Crystal  System  Functional  Remark  Static permittivity perpendicular to c (at fixed strain)  Static permittivity along c (at fixed strain)
wurtzite AlN with Be on 4.17% of the cation sites and Si on 4.17% of the cation sites  stress-free, one quasi-random Al44Be2Si2N48 cell  PBEsol  -  8.43  9.99
wurtzite Al₀.₆₇Sc₀.₃₃N with 16.7% Ga on the cation sublattice  (0001) film, ε_xx = ε_yy = -2%, single SQS cell (Al₂₄Sc₁₆Ga₈N₄₈)  r2SCAN  not checked against measurements  9.55  11.77